Calculated properties

Ba2Ni3Fe8Sb2O22 (space group C2/m)
functional: r2SCAN+U
quadrupole coupling size (Sb): 42.1 MHz
highest NQR line (Sb): 12.1 MHz

La6RhGe2S14 (space group P1)
functional: DFT-r2SCAN
bulk over shear modulus: 1.93
longitudinal sound speed: 4.76 km/s
transverse sound speed: 2.63 km/s
mean sound speed: 2.93 km/s
Debye temperature: 305 K
minimum lattice thermal conductivity: 0.68 W/(m K)

BaGdFe2O5 (space group Pmma)
functional: r2SCAN+U
bulk over shear modulus: 2.26
longitudinal sound speed: 5.71 km/s
transverse sound speed: 3.01 km/s
mean sound speed: 3.37 km/s
Debye temperature: 424 K
minimum lattice thermal conductivity: 1.2 W/(m K)

V3O5F3 (space group Cc)
functional: r2SCAN+U
bulk modulus: 63 GPa